DFT results

formula, case, functional, remark, net Bader charge of the nitrogen atom in the ground state [e], "N Bader charge (core-hole state, incl. hole charge) [e]", "screening electrons gained by the adsorbate with the core hole (Bader count, which overstates charge transfer)"
OH-terminated α-cristobalite SiO2(101) bearing 4.9 single Si–OH groups per square nanometer, "N atom (in C10H18HfNO; bonded to 2 C and Hf) of the adsorbed product of the step O-Hf(C5H5)(NMe2)2* + iPrOH → O-Hf(C5H5)(NMe2)(OiPr)* + HNMe2 (earlier: HfCp(NMe2)3 binds at O-H and loses NMe2 as HNMe2), adsorbate coverage of 0.61 per nm²", r²SCAN on r²SCAN+rVV10 geometries, the product may have lower forms, -1.28, -1.20, 0.10